Calculated properties

| compound | space group | case | theory | remark | ⁹¹Zr isotropic hyperfine coupling constant [MHz] |
|---|---|---|---|---|---|
| monoclinic ZrO2 | P21/c | Mg on Zr's site next to Si on Zr's site, charge -1, spin 1/2, about C1 symmetry, nucleus: Zr with 7 O at 2.09 to 2.19 Å, 2.09 Å from the atom with the most spin | DFT-HSE06 | this charge is never the stable one; the isotropic part is numerically unsure by about 3 MHz; the isotropic part lacks core polarization | 13.2 |
| zircon-type ZrSiO4 | - | P-on-Si substitution complexed with a vacant O site (PSi–VO), charge 0, spin 1/2, about Cs symmetry, nucleus: Zr with 7 O at 2.15 to 2.29 Å, with the most spin | DD-PBE0 on HSE06 geometries | hardly checked against measurements for such a metal; much of the isotropic part may be the PAW potential's error; the isotropic part is numerically unsure by about 3 MHz; the orbital term is left out, and may be large; the isotropic part lacks core polarization | 49.6 |